DFT results

HSE06 predicts that an Al dopant on a Ge site in Ru₂HfGe in Fm3̄m (substituted fraction x = 1/8) has a substitution energy E_sub of -0.60 eV. PBEsol predicts that a Ge dopant on a P site (site 4 of 6) in Ga₇P₆As in Cm (substituted fraction x = 1/12) (remark: doubtful: it relaxed to a cell whose proportions differ from the given one's by over 8%) has a substitution energy E_sub of 1.48 eV. HSE06 predicts that a Ti dopant on a Zr site in Sn₂ZrSc₃N₂ in P3m1 (substituted fraction x = 1/4) has a substitution energy E_sub of 0.45 eV. HSE06 predicts that an In dopant on a Pd site in Pd₃RhAs₈ in R3̄ (substituted fraction x = 1/6) has a substitution energy E_sub of 1.81 eV.